Compound  Symmetry  Case  Functional  Remark  Result  lab value
triclinic Cu2C3S3  P-1  Bi at the Cu position (BiCu) (site 1 of 3), 25% Bi-doped  r2SCAN meta-GGA  -  unit cell dimension a 3.771 Å; lattice constant b 9.506 Å; c 8.463 Å; average of the 4 shortest interatomic distances from the doping site 2.816 Å; ΔV_atom/V_atom 4.899 %  -
cubic ZnMn3C  Pm-3m  P at the C position (PC), 25% P-doped  DFT (PBEsol)  -  unit cell dimension a 3.865 Å; average of the 6 shortest interatomic distances from the doping site 2.066 Å; ΔV_atom/V_atom 6.640 %  -
Na3NbS2Se2  Fmm2  neutral Nb-on-Na antisite (14-fold site), 32-atom cell, from the pure elements  HSE06 hybrid DFT  -  E_f 2.8 eV  -
orthorhombic AlAu4 (010) surface  Cmmm  19.5 Å slab  r2SCAN meta-GGA  -  N(E) within ~0.2 eV of EF 0.292 states/eV per atom  -
hexagonal Fe3Y2Si  P6_3/mmc  -  HSE06 hybrid DFT  -  net magnetization 1.0 μ_B/atom  -
monoclinic V2SnPtSe8  C2/m  2D form, 2-layer  r2SCAN+D3(BJ)  doubtful: the cells may differ in a second way, such as a distortion that only some of them made, so their differences needn't come from the stated change  E_vac − EF 5.7 eV  -
CsTl2NbTe4  I-42m  (001) surface, 4.5 Å film  r2SCAN+D3(BJ)  -  calculated bandgap energy 2.1 eV  -
orthorhombic AlGa3NAs3  Pmm2  neutral O interstitial (O_i), 32 atoms per supercell, pure elements as reference  DFT (PBEsol)  -  E_f -2.2 eV  -
monoclinic MgNaRbO2 (001) surface  C2/c  9.3 Å slab  HSE06 hybrid DFT  -  calculated bandgap energy 2.9 eV  -
titanite-type CaGe2O5  C2/c  Ta at the Ge position (TaGe) (6-fold site), 1 of 8 replaced  r2SCAN meta-GGA  -  unit cell dimension a 6.592 Å; lattice constant b 8.910 Å; c 7.037 Å; average of the 6 shortest interatomic distances from the doping site 1.994 Å; ΔV_atom/V_atom 3.931 %  -
tetragonal Ni2SrGe2  I4/mmm  -  HSE06 hybrid DFT  -  calculated bandgap energy 0.0 eV  band gap = 0 eV (ThCr2Si2 type, a metal, no gap)
orthorhombic CdTe (cadmium telluride)  Pmmn  (100) surface plane, 11.5 Å slab  r2SCAN meta-GGA  -  average nearest-neighbor distance 2.803 Å; film thickness (nucleus to nucleus) 9.694 Å; shortest nearest-neighbor distance 2.764 Å  -